{"compound": "Al4P3As", "space_group": "Amm2", "system": "neutral P vacancy (site 2 of 4), 32-atom cell", "method": "hybrid DFT (HSE06)", "computed HOMO-LUMO gap [eV]": 0.000}
{"compound": "zinc-blende InN", "system": "phosphorus on the indium site (P_In), 1 out of 16", "method": "DFT (r2SCAN)", "computed HOMO-LUMO gap [eV]": 0.000}
{"compound": "PtN2", "space_group": "Pa-3", "system": "Cl substituting for Pt, 1 in 8", "method": "DFT (r2SCAN)", "computed HOMO-LUMO gap [eV]": 0.000}
{"compound": "Ga2Al2BAs5", "space_group": "R3m", "method": "optPBE-vdW", "computed HOMO-LUMO gap [eV]": 0.178}
{"compound": "2H β-GaSe", "system": "iron on the gallium site (Fe_Ga), 1 out of 16", "method": "HSE06+D3(BJ)", "computed HOMO-LUMO gap [eV]": 0.634, "M_tot per cell [μ_B]": 5, "maximum site-projected spin moment [μ_B]": 3.735}
{"compound": "Ba2UCuO6", "space_group": "I4/m, tetragonal", "method": "PBEsol+U", "computed HOMO-LUMO gap [eV]": 1.091}
{"compound": "InGaZnO4", "space_group": "R3m", "system": "Fe substituting for Ga, 1 in 7", "method": "WC", "computed HOMO-LUMO gap [eV]": 0.479}
{"compound": "ZrS3", "space_group": "P21/m, monoclinic", "system": "zinc on the sulfur site (Zn_S) (site 2 of 3), 1 out of 36", "method": "HSE06+D3(BJ)", "remark": "doubtful: the k-mesh, or the interpolation on it, may be too coarse", "computed HOMO-LUMO gap [eV]": 0.000}
{"compound": "In5GaP3As3", "space_group": "Pm, monoclinic", "system": "neutral gallium on the phosphorus site (Ga_P) (site 2 of 3), 24-atom host supercell", "method": "DFT-PBEsol", "computed HOMO-LUMO gap [eV]": 0.000}
{"compound": "stannite-type Cu2ZnGeTe4", "system": "platinum on the zinc site (Pt_Zn), 1 out of 4", "method": "hybrid DFT (HSE06)", "computed HOMO-LUMO gap [eV]": 0.000}
{"compound": "CuMoO4-III", "space_group": "P-1", "system": "Co substituting for Cu, 1 in 4", "method": "HISS", "remark": "not the ground state", "computed HOMO-LUMO gap [eV]": 3.076, "M_tot per cell [μ_B]": 6, "maximum site-projected spin moment [μ_B]": 2.668}
{"compound": "ilmenite NiTiO3", "space_group": "R-3", "system": "Nb substituting for Ti, 1 in 8", "method": "r²SCAN0", "remark": "not the ground state", "computed HOMO-LUMO gap [eV]": 0.000, "M_tot per cell [μ_B]": 15, "maximum site-projected spin moment [μ_B]": 1.757}